| crystal | symmetry | system | method | remark | result |
|---|---|---|---|---|---|
| the reaction Ta((CH3)3CN)(HN(CH3)2)(N(CH3)2)(NH)* → Ta((CH3)3CN)(N(CH3)2)(NH)* + HN(CH3)2* on N-terminated ε-TaN(10-11) | - | - | optB88-vdW//rev-vdW-DF2 | the same calculation in rev-vdW-DF2 missed its lab check; only an estimate, as no saddle converged | activation barrier from the adsorbed reactant 0.71 eV |
| C on S's site in free-standing monolayer MoS2 (2H) under 4% biaxial tension | - | - | HSE06 | a lower bound, as the guest's own compounds aren't counted; not checked against measurements | formation energy when neutral (Mo-rich, with C from graphite) 2.47 eV; formation energy when neutral (S-rich, with C from graphite) 3.86 eV |
| alpha-Al2O3 | R-3c, No. 167 | vacancy–Ge defect pair (V_O–Ge_Al), spin magnetic moments of 0 and 1 μB in charge states +1 and 0, respectively | HSE06 | such energies were too low in their lab check | vertical emission energy if radiative (electron capture at charge +1) 1.05 eV; vertical photoionization energy (electron release from charge 0) 3.71 eV; vertical emission energy if radiative (hole capture at charge 0) 4.40 eV; vertical photoionization energy (hole release from charge +1) 7.07 eV |
| MoN (molybdenum nitride) | Pnma, No. 62 | carbon trapped by the nitrogen vacancy, C coordinated by 6 Mo, vacancy formation energy included, referenced to diamond and elemental N | RPBE on rescaled r²SCAN geometries | not checked against measurements; the defect's cell may have distorted, which slightly raises its energy | solution energy (without zero-point energy) 0.46 eV |
| Ga2O3 (amorphous) | - | one N2 molecule | transition-state theory on rev-vdW-DF2 on r²SCAN+rVV10 geometries | not checked against measurements; a learned potential made the glass; for the intact gas, which may also react with the glass; uncertain by an order of magnitude or more; a real film may be far more permeable; in some cells one of the path's saddles is unconfirmed, so the barrier may be too low, or a lower path may be missing, or the barrier is only a lower bound for its path | log10 of the permeability in mol/(m s Pa) (dilute gas, 25 °C, median over 5 cells) -87.3; log10 of the permeability in mol/(m s Pa) (dilute gas, 200 °C, median over 5 cells) -60.9; log10 of the permeability in mol/(m s Pa) (dilute gas, 400 °C, median over 5 cells) -47.4 |
| Ge-Ce co-doped m-Hf0.5Zr0.5O2 (P21/c), 6.25 cat% Ge and 6.25 cat% Ce | - | zero pressure, one Hf14Zr14Ge2Ce2O64 SQS | HSE06 on r²SCAN+rVV10 geometries | not checked against measurements | energy relative to the polar Pca21 phase -50.8 meV per formula unit |
| amorphous Ga-Zn oxide (Ga:Zn = 2:1) | - | Zn atom (bonded to 4 O at 1.89 to 2.05 Å), defect-free, quenched sample 5 | HSE06 on r²SCAN geometries | such values missed their lab check; a learned potential made the glass | quadrupole coupling C_Q of ⁶⁷Zn 23.2 MHz |
| NiSi2 | Fm-3m | randomly placed Al atoms on Si sites, 5.8 per 100 lattice sites, or 9% of the Si sites | PBEsol | - | density 4.85 g/cm³; volume change from the perfect crystal with as many sites (uncertain by 0.5 points or more) 0.1 % |
| bare (110)-oriented surface of rutile-structured SnO2 | - | surface Sn atom (bonded to 5 O, and to O of the adsorbate; 1.5 Å below the adsorbate-free surface's top heavy atom; one of 2 alike) beside reacted hexafluoroacetylacetone (enol) (split into C5HF6O2 (on Sn) and H (on O)), coverage = 0.78/nm2 | HSE06 ΔSCF on r²SCAN+rVV10 geometries | its lab check passed, but had no case like this; other products may be lower | core-level Sn 3d5/2 binding-energy shift (relative to the substrate's own line) 0.30 eV |
| zinc-blende CdTe | F-43m | interstitial P | DD-RSH-CAM | a lower state may be missing; a charge may not be stable; a further charge may be stable; this method missed its lab check | highest stable charge 3 e |
| rutile GeO2 | P42/mnm | Ir on Ge's site, net spin 1 μB at charge 0 and 0 μB at charge -1 | HSE06 | such values missed their lab check | emission width at 0 K (hole capture at charge -1) 0.58 eV |
| hydrogen-terminated silicon (100)-(2×1) with one hydrogen atom at each end of every dimer | - | band of the antisymmetric Ir-O stretch of O bonded to C and Ir (mixed with the C-C stretch of CH3 bonded to C; one mode per cell) at the reacting site after the step Si-H* + Ir(acac)3 → Si-Ir(acac)2* + Hacac, lateral cell size 1.2 nm² | rev-vdW-DF2 | the product may have lower forms | harmonic wavenumber 457 cm-1 |
| Pca2_1 Hf0.5Zr0.5O2:Ca with 3.12% Ca on the cation sublattice and 1.56% compensating plus 1.56% uncompensated V_O on the O sublattice | - | zero pressure, one Zr16Hf15CaO62 SQS | HSE06 | not checked against measurements | calculated band gap (counting any defect levels) 2.3 eV |
| amorphous In2O3 | - | In atom (with a share of the trapped electrons; neighbours O at 2.15, 2.20, 2.22, 2.32 and 2.48 Å; nearest metal In at 2.82 Å; 3.98 Å from the defect) at interstitial H (charge -1; as a hydroxyl; nearest metals In at 2.5 Å, In at 2.6 Å, In at 2.7 Å, In at 2.8 Å and In at 2.9 Å) | r2SCAN | not checked against measurements; a learned potential made the glass; it may ionize in a larger cell; metals trap two of the electrons, and in HSE06 such forms are almost never as stable as charge +1; includes a lasting rearrangement of the glass; without the cell's charged background, about 0.2 eV higher per unit of positive charge; with the core hole its sign may differ | initial-state In 1s binding-energy shift (relative to its element's mean in the defect-free film) 0.51 eV; initial-state In 1s binding-energy shift (relative to the same atom without the defect) 0.37 eV |
| bare GaN(10-10) | - | band of the umbrella of CH3 bonded to N (mixed with the antisymmetric deformation of CH3 bonded to N; antisymmetric deformation of CH3 bonded to Si; the higher in wavenumber of 2 such; one mode per cell) at the reacting site after the step SiMe3(NMe2) → SiMe3* + NMe2*, lateral cell size 1.0 nm² | PBEsol | the product may have lower forms | harmonic wavenumber 1379 cm-1 |
| bare Ir(111) | - | F atom (bonded to Ta; 4.4 Å above the adsorbate-free surface's top heavy atom) of intact adsorbed TaF5, coverage 0.98 per nm² | r²SCAN on r²SCAN+rVV10 geometries | a charge-transfer final state, so the main line may lie higher | Bader charge of F (with the core hole, counting its charge) 0.04 e; adsorbate's gain of Bader electrons with the core hole (which overstates the charge transfer) 0.67 |
| SiH3CH3(ads) → CH3(ads) + SiH3(ads) on the Si-terminated (10-12) surface of TaSi2 at a CH3O precoverage of 7.9 nm⁻² | - | simulation cell of 1.53 nm² in the surface plane | harmonic transition-state theory on r²SCAN+rVV10//rev-vdW-DF2 | the same calculation in rev-vdW-DF2 missed its lab check on clean surfaces' barriers; the layer has a lower arrangement that the search missed; the barrier may be too high, as the path starts above the reactants' lowest state; the surface itself rearranges; counts from the reactant's rearranged layer; the top may be too high, as its layer is in a higher form than the reactant's; the search may have missed a lower arrangement of the layer; may include a further rebuilding of the surface | log10 of the reaction probability per collision from the gas (300 °C, if the layer doesn't block it) -34.0 |
| α-cristobalite SiO2(101) with 4.9 single silanols per nm² | - | Co atom (in C8H17CoN2; bonded to 2 N, and to 2 O of the surface) of the adsorbed product of the step O-H* + Co(iPr-amd)2 → O-Co(iPr-amd)* + HiPr-amd (iPr-amd = N,N'-diisopropylacetamidinato), coverage 0.61 per nm² | PBEsol ΔSCF on r²SCAN+rVV10 geometries | not checked against measurements; the product may have lower forms; less sure, as electrons probably drifted into a level that the hole pulls down; about the mean of a spin-split line; functionals disagree widely; less sure for a transition metal in a compound | core-level Co 2p3/2 binding-energy shift (relative to Co bonded to 7 C in gaseous CoCp(CO)2) -0.81 eV |
| NbN | P-6m2 | Sc migration by the vacancy mechanism, on Nb's site, paired with a vacancy of Nb | PBEsol on r²SCAN geometries | not checked against measurements; activation energies built on it missed their lab check | migration barrier (within the (001) plane) 3.14 eV; upper bound on the migration barrier (in all three dimensions) 3.50 eV; top of the highest hop in which the guest moves (above the lowest guest-vacancy pair) 1.84 eV |
| CH3OH* dissociation to CH3O* + H* on CH2CHCHCH2/Mo(110) with 1.8 CH2CHCHCH2 species/nm² | - | simulation cell of 1.12 nm² in the surface plane | harmonic transition-state theory on rev-vdW-DF2 | this method missed its lab check on clean surfaces' barriers; the layer has a lower arrangement that the search missed | log10 of the forward rate constant in s⁻¹ (200 °C) 13.0; log10 of the forward rate constant in s⁻¹ (300 °C) 13.1; log10 of the forward rate constant in s⁻¹ (400 °C) 13.1; log10 of the backward rate constant in s⁻¹ (300 °C, per site at unit coverages) -1.8 |
| Ti substitutional for Si at the C11b MoSi2 (211) twin boundary | - | 1 solute atom per 0.85 nm² | r2SCAN | not checked against measurements | Rice-Wang change in the work of separation per solute atom (negative if embrittling) (solute left where the cleavage finds it) 1.44 eV; change in the work of separation per area (solute left where the cleavage finds it) 0.27 J/m²; free-surface segregation energy from a substitutional site in bulk MoSi2 (negative if bound) (solute left where the cleavage finds it) -0.77 eV |
| (Sr, Ta) co-doped rutile TiO2 with 1 Sr and 2 Ta on Ti sites in 16 formula units | - | stress-free P1 structure, lowest-energy arrangement identified | r²SCAN+rVV10 | not checked against measurements; the rutile cell can't hold a distortion that may lower it | largest displacement of O from its ideal site 0.48 Å |
| Sn-alloyed polar Pca2₁ ZrO2 with Sn on 6.25% of cation sites | - | (001) film, ε_xx = ε_yy = 0%, single SQS cell (Zr30Sn2O64), lowest unconstrained switching pathway found, 32 f.u. switched | r²SCAN+rVV10 | - | volume per cation site (at the transition state) 34.03 Å³; calculated band gap (at the transition state) 4.6 eV |
| HfZrO4 (hafnium zirconium oxide) | Pc, No. 7 | H–Y defect pair (H_i–Y_Zr), total magnetic moment 1 μB for q = -1 and 0 μB for q = -2, metastable configuration at q = -1 | HISS | one charge is never the lowest (negative U); the host also self-traps holes; such barriers missed their lab check, and real ones can be far lower | classical capture barrier from the configuration-coordinate curves (hole capture at charge -2) 0.28 eV; Marcus capture barrier (hole capture at charge -2) 0.04 eV |
| SiO2 on Si(001) | - | added B atom (bonded to 3 Si at 2.00 to 2.02 Å; 1.0 Å into the Si from the interface) at a Si dangling bond (backed by three Si, a model of the Pb1 centre) with B in place of the Si (charge -1; spin moment 1 μB; 1.0 Å into the Si from the interface) in a stack | HSE06 | one small model of the interface | intrinsic-atomic-orbital (IAO) charge of B (ground state) -0.83 e |
| SiClI3* → SiClI2* + I* on Co/Si-terminated CoSi2(110) | - | - | harmonic transition-state theory on optB88-vdW//rev-vdW-DF2 | the same calculation in rev-vdW-DF2 missed its lab check on barriers | log10 of the forward rate constant in s⁻¹ (200 °C) 12.2; log10 of the forward rate constant in s⁻¹ (300 °C) 12.4; log10 of the forward rate constant in s⁻¹ (400 °C) 12.5; log10 of the backward rate constant in s⁻¹ (300 °C, per site at unit coverages) -0.1; log10 of the reaction probability per collision from the gas (300 °C) 0.0 |
| amorphous Ga-Zn-O with Ga:Zn = 1:2 | - | O atom (bonded to 3 Ga; 3.62 Å from the defect) at an O vacancy (charge +2; the missing O was bonded to 1 Ga and 2 Zn; nearest metals Zn at 2.0 Å, Ga at 2.0 Å, Zn at 2.2 Å, Ga at 3.2 Å and Zn at 3.2 Å) | HSE06 on r²SCAN geometries | such values missed their lab check; a learned potential made the glass; includes a lasting rearrangement of the glass | quadrupole coupling C_Q of ¹⁷O 5.49 MHz |
| wurtzite AlN | P63mc, No. 186 | Si–Si defect pair (Si_Al–Si_Al), charge 0, C1 but nearly Cs symmetry, atom: the defect's Si with the shorter distance to its nearest N, with 4 N as neighbours | r2SCAN | - | single-atom (Einstein) wavenumber (stiffest axis, with all other atoms held) 599 cm-1; single-atom (Einstein) wavenumber (middle axis, with all other atoms held) 534 cm-1; single-atom (Einstein) wavenumber (softest axis, with all other atoms held) 520 cm-1 |
| amorphous In-Ga-O with In:Ga = 1:2 | - | O atom (bonded to 1 In and 2 Ga; 2.33 Å from the defect) at an O vacancy (charge +2; the missing O was bonded to 1 In and 2 Ga; nearest metals Ga at 2.0 Å, Ga at 2.1 Å, In at 2.2 Å, Ga at 3.3 Å and Ga at 3.5 Å) | r2SCAN | not checked against measurements; a learned potential made the glass; without the cell's charged background, about 0.2 eV higher per unit of positive charge; with the core hole its sign may differ | initial-state O 1s binding-energy shift (relative to its element's mean in the defect-free film) 0.74 eV; initial-state O 1s binding-energy shift (relative to the same atom without the defect) 1.10 eV |
| clean m-HfO2(-111) | - | ligand transfer O* + SOF2 → O-SOF* + F*, which hands F to a top Hf atom (originally bonded to 6 O), lateral cell area of 1.31 nm² | RPBE//r²SCAN+rVV10 | not checked against measurements | adsorption energy before reaction (negative if bound) 0.14 eV; reaction energy (from the separated reactants to the product) -1.21 eV |
| an extra H atom in amorphous Ru80P20 | - | in one cell, at the highest saddle of the easiest endless path, with nearby atoms Ru 1.70, Ru 1.72, Ru 1.82 Å away, without zero-point energy | r2SCAN | this method missed its lab check on diffusion barriers; for H in metallic glasses such barriers are mostly above the measured ones; a learned potential made the glass | activation energy of permeation (per atom, from H2 gas) 0.61 eV; activation energy of diffusion 0.69 eV |
| bare (111)-oriented gold surface | - | ordered monolayer of the phosphonic acid C6H2F5O3P (R-PO(OH)2 → RPO3H* + ½ H2, R = pentafluorophenyl), packing density 3.92 molecules/nm², 2 per supercell | r²SCAN+rVV10 on rev-vdW-DF2 geometries | not checked against measurements; without the herringbone reconstruction | reaction energy per molecule (from the uncoated surface and the gas, negative if favourable) -1.04 eV; work function of the uncoated surface 5.30 eV |